ScAuIn (P6$_{3}$/mmc) by HISS => density of electronic states g(E) within roughly 0.2 eV on either side of the Fermi level 0.381 states/eV per atom
ordered Ta$_{0.5}$Nb$_{2.5}$W (I4/mmm) by PBEsol => density of electronic states g(E) within roughly 0.2 eV on either side of the Fermi level 1.057 states/eV per atom
Y$_{6}$CSe$_{3}$S$_{2}$ (C2/m), (010) surface plane, 5.8 Å film by optB86b-vdW => density of electronic states g(E) within roughly 0.2 eV on either side of the Fermi level 0.780 states/eV per atom
MgZrN$_{2}$, slab cut parallel to the (001) plane, about 11 Å thick ({11-20} on the underlying hexagonal axes), with Cu for the outermost Mg by SCAN+rVV10 => density of electronic states g(E) within roughly 0.2 eV on either side of the Fermi level 0.057 states/eV per atom
Co3PtNi2, (100) film, about 11 Å thick (on the ordered crystal's own axes), with Pd for the outermost Ni by HISS => density of electronic states g(E) within roughly 0.2 eV on either side of the Fermi level 0.262 states/eV per atom, spin polarization near E$_{F}$ -12.45 %, largest local spin magnetic moment μ$_{spin}$ 2.351 μ_B
MgTi4Rh5 (P4/mmm), (110) surface, 4.4 Å film by r2SCAN+SOC => density of electronic states g(E) within roughly 0.2 eV on either side of the Fermi level 0.681 states/eV per atom
BaPt$_{2}$GeBi (P2$_{1}$/m), (100) surface plane, 9.5 Å film by HISS => density of electronic states g(E) within roughly 0.2 eV on either side of the Fermi level 0.383 states/eV per atom
Ti$_{3}$VAl$_{2}$N$_{2}$ (P3m1) by MS1 => density of electronic states g(E) within roughly 0.2 eV on either side of the Fermi level 0.511 states/eV per atom
CrNi4 (I4/m) by r²SCAN => density of electronic states g(E) within roughly 0.2 eV on either side of the Fermi level 1.194 states/eV per atom
InGa2N2As (P3m1) by vdW-DF3-opt1 => density of electronic states g(E) within roughly 0.2 eV on either side of the Fermi level 0.089 states/eV per atom
Pd$_{2}$Ge$_{3}$ (Pnma), (001) surface plane, 6.3 Å film by r2SCAN+SOC => density of electronic states g(E) within roughly 0.2 eV on either side of the Fermi level 0.451 states/eV per atom
AgCu$_{9}$ (C2/m), (100) surface plane, 16.2 Å film by PBEsol => density of electronic states g(E) within roughly 0.2 eV on either side of the Fermi level 0.266 states/eV per atom